Simulation summary

* c-BN, substitutional copper on the boron site, charge -2, defect conc. 1E20 cm-3, w/o free-carrier scattering: HSE06 (partly with r2SCAN force constants) + T-matrix and Boltzmann transport (remark: the same calculation in r2SCAN missed its lab check on dopants that give free carriers; from a small supercell, whose images affect the defect strongly) lattice thermal conductivity at 300 K with defect scattering from the mass difference only 391 W m⁻¹ K⁻¹
* EtSH adsorbed on amorphous HfO2 with 6.7 OH per nm², coverage 0.84 per nm², intact: RPBE-D3//r2SCAN+rVV10 (remark: not checked against measurements; one small patch, and a learned potential made the glass) adsorption energy (negative if bound) -0.87 eV
* BH adsorbed on the Mo (111) facet: rev-vdW-DF2 (remark: this method missed its lab check) ΔE_f [BH3(g)/H2(g) reference] -1.82 eV
* [Ni(C3H2O4)2(H2O)2]²⁻ dissolved in water, octahedral, triplet, ligand bound by 4 carboxyl O; ligand, in any protonation state: malonate: ωB97M-V/SMD//B3LYP-D4 with 12 explicit outer waters sum of IAO charges on the outer-shell water molecules -0.43 e